{"compound": "amorphous In2O3 (a-In2O3)", "system": "In atom (bonded to 5 O and 1 H; to 6 O without the defect; 2.02 Å from the defect) at an O vacancy holding one H (charge -1; as H on metal; the missing O was bonded to 4 In; nearest metals In at 1.9 Å, In at 2.2 Å, In at 2.4 Å, In at 2.4 Å and In at 3.4 Å)", "method": "HSE06 on r²SCAN geometries", "remark": "such values missed their lab check, which had only other elements; a learned potential made the glass; it may ionize in a larger cell; metals trap two of the electrons, and in HSE06 such forms are almost never as stable as charge +1; includes a lasting rearrangement of the glass", "¹¹⁵In C_Q [MHz]": -290}
{"compound": "amorphous Ga-Zn oxide (Ga:Zn = 2:1)", "system": "O atom (bonded to 3 Ga; 3.14 Å from the defect) at an O vacancy (charge 0; the missing O was bonded to 2 Ga and 1 Zn; nearest metals Zn at 1.3 Å, Ga at 1.6 Å, Ga at 2.8 Å, Ga at 3.2 Å and Ga at 3.5 Å)", "method": "HSE06 on r²SCAN geometries", "remark": "such values missed their lab check; a learned potential made the glass; includes a lasting rearrangement of the glass", "¹⁷O QCC (C_Q) [MHz]": 5.76}
{"compound": "Si dangling bond (backed by two O and one Si) with B in place of the Si near the interface of SiO2 on Si(111)", "system": "distance from interface 1 into the amorphous SiO2: 1.4 Å", "method": "r2SCAN", "remark": "one site in one model; not checked against measurements", "passivation reaction energy (negative if exothermic) exchanging atoms with α-rhombohedral B and Si (Fermi level at mid-gap of Si) [eV]": -0.60}
{"compound": "single niobium adatom on bare WC(0001) ending in W", "method": "RPBE", "remark": "the same calculation in r2SCAN+rVV10 missed its lab check on barriers", "minimum activation energy for surface diffusion by hopping [eV]": 0.369}
{"compound": "hydroxylated h-La2O3(0001) slab carrying 10.0 OH groups per nm²", "system": "band of the antisymmetric La-O stretch of OH bonded to three La (mixed with the bend of OH bonded to three La; 2 modes per cell) at the reacting site after the step O-H* + MoO2Cl2 → O-MoO2Cl* + HCl, in-plane cell area of 1.2 nm²", "method": "PBEsol", "remark": "such values missed their lab check in r2SCAN+rVV10; one of several forms of this termination; the product may have lower forms; less sure, as it couples to atoms that were held", "intensity-weighted centroid of the harmonic frequencies [cm⁻¹]": 412}
{"compound": "monolayer CuYP2Se6 in the CuInP2S6 structure", "system": "row-alternating antipolar phase, in-plane cell taken from the polar form", "method": "PBEsol", "remark": "not checked against measurements", "E − E_polar [meV per 10-atom cell]": -103.30}
{"compound": "niobium subnitride", "space_group": "P-31m", "system": "vacancy-mediated titanium diffusion, occupying the Nb lattice site, associated with a missing Nb atom", "method": "RPBE on r²SCAN geometries", "remark": "not checked against measurements", "impurity–vacancy binding energy (positive if attractive) [eV]": -0.02}
{"compound": "excess Hf atom in non-crystalline Ti38B25N37", "system": "relaxed from the largest voids, site-averaged", "method": "r2SCAN", "remark": "a learned potential made the glass", "q_Bader(Hf) at the lowest-barrier saddle point [e]": 2.00, "volume of the Bader basin of Hf at the easiest hop's saddle [Å^3]": 12.7, "local moment on the Hf atom at the top of the lowest migration barrier [μB]": 0, "distance from Hf to its nearest atom at the easiest hop's saddle [angstrom]": 2.09}
{"compound": "rhombohedral lanthanum aluminium oxide", "space_group": "R-3c", "system": "migration of the germanium interstitial, path: the lowest for long-range travel along one line, charge +4", "method": "HSE06", "remark": "rough, as the host's stress is far from linear; a rival form or path lies close; not checked against measurements", "lowest principal component of the activation elastic dipole tensor, transition state minus the orientation average of the ground state (positive if the crystal expands) [eV]": -4.6, "middle eigenvalue of ΔP = P_saddle − ⟨P_ground state⟩, with ⟨ ⟩ the average over orientations (positive for lattice expansion) [eV]": -0.8, "maximum eigenvalue of the elastic dipole difference P_saddle − ⟨Pgs⟩, with ⟨ ⟩ the average over orientations (positive = expansive) [eV]": 22.5}
{"compound": "TiN(111), with a full layer of NH in the places of the next N", "system": "Ga atom (in C2H6Ga; bonded to 2 C, and to 2 N of the surface) of the adsorbed product of the step N-H* + GaMe3 → N-GaMe2* + CH4, coverage 1.08 per nm²", "method": "RPBE ΔSCF on r²SCAN+rVV10 geometries", "remark": "its lab check passed, but had no case like this; an idealized termination; its calibration, in a metal, may not carry over; the product may have lower forms; the hole is probably overscreened in this small cell", "Ga 2p3/2 core-level binding energy relative to EF (calibrated against one experimental peak) [eV]": 1116.97}
{"compound": "conversion of adsorbed CH3CH(CH3)OH to adsorbed CH3CH(CH2)OH plus adsorbed hydrogen on Ru(0001) covered beforehand by 2.9 TMM per nm²", "system": "1.02 nm² cell, tmm: trimethylenemethane", "method": "RPBE//rev-vdW-DF2", "remark": "it binds differently on the clean surface", "ΔETS relative to the clean surface (gas-phase reference for both) [eV]": 2.02}
{"compound": "Al4 adsorbed on single-layer 1T-HfS2", "system": "adsorbed without reacting with the surface", "method": "PBEsol", "remark": "the same calculation in r2SCAN+rVV10 missed its lab check; the flat form isn't level", "ΔE(upright or heaped − flat-lying) [eV]": -0.18}